DFT results

Formula; Symmetry; Method; Result; lab value
Sc-Pd-Pt-Au compound Sc4PdPt2Au; R-3m, No. 166; r²SCAN; "unscreened plasma energy of free electrons 5.50 eV; least unscreened plasma energy over polarisations 5.39 eV; lowest plasmon 11.51 eV; plasmonic quality −ε1/ε2 at 633 nm 0.91; sunlight absorbed by an opaque piece 37 %; daylight through a 10 nm film 57 %"; -
löllingite (iron diarsenide); -; r²SCAN; "electron mass (along a) 1.1 m_e; electron mass (along c) 1.1 m_e; electron mass (along b) 3.0 m_e"; -
tin diselenide (SnSe2); Ibam, No. 72; r2SCAN+rVV10; electron effective mass 0.53 electron masses; SnSe2 (trigonal, P-3m1): electron mass 0.4 m_e
Ba-Sr-Pd compound Ba2Sr2Pd; P4/mmm, No. 123; r²SCAN; "field gradient Vzz (Ba) -8.03 ×10²¹ V/m²; field gradient's asymmetry (Ba) 0.15; quadrupole coupling size (Ba) 45.8 MHz; highest NQR line (Ba) 23.0 MHz; field gradient Vzz (Pd) -2.39 ×10²¹ V/m²; field gradient's asymmetry (Pd) 0.00"; -
Pt3B; P6322; r²SCAN; field gradient Vzz (B) 0.04 ×10²¹ V/m²; -
cesium thallium plutonium oxide (Cs3Tl2PuO6); C2/m, No. 12; r2SCAN shifted to the HSE06 gap; "refractive index at 589 nm (at 38° from c) 2.17; refractive index at 589 nm (at 17° from a) 2.19; refractive index at 589 nm (along b) 2.30"; -
Rh-Ir-Al compound RhIr5Al6; Cmmm, No. 65; r²SCAN; "permittivity at 633 nm (ε1) 1.3; permittivity at 633 nm (ε2) 15"; -
LaPtSbO6; P312, No. 149; r²SCAN; "gap slope with pressure 16.9 meV/GPa; calculated gap slope with log volume -2.45 eV; calculated least direct gap slope with log volume -2.39 eV; hydrostatic bulk modulus 145 GPa"; -